Formula, Symmetry, Case, Functional, Remark, Migration energy for two-dimensional diffusion in the (0 0 1) plane [eV]
wurtzite BeO, "P6_3mc, hexagonal", "Si_i migration, net charge 0", HSE06, The test that the top is a first-order saddle didn't settle, 0.55